crystal, case, functional, remark, reverse activation barrier from the adsorbed product [eV]
reaction cyclo[CCCHCHCH]* → CHCHCCCH* on Co/Si-terminated CoSi(100) precovered with 16.2 Si per nm², lateral cell area: 1.17 nm², optB88-vdW//rev-vdW-DF2, "the same calculation in rev-vdW-DF2 missed its lab check on clean surfaces' barriers; the surface itself rearranges; the layer rearranges into a lower form than its reference; an adsorbed state may be short-lived; the barrier may be far too high, as the path may not begin at the reactant's lowest pose; the layer is metastable", 1.20